Simulation summary

B interstitial at the Lomer dislocation in Si (space group Fd-3m, no. 227) (Burgers vector 1/2⟨110⟩, line along ⟨110⟩, glide plane (001), core structure: 5/7 ring, one defect per 15.4 Å of line) was studied in HSE06 on r²SCAN geometries (remark: the same calculation in r2SCAN missed its lab check; the crystal between the cell's cores is strongly sheared), where its Eb to the dislocation (Eb > 0 attractive), EF at midgap, q_core = -1, q_bulk = +1 equals 1.65 eV, its defect–dislocation interaction energy at defect charge q = +1, with attraction counted as positive equals 1.04 eV and its defect–dislocation interaction energy at defect charge q = -1, with attraction counted as positive equals 2.29 eV.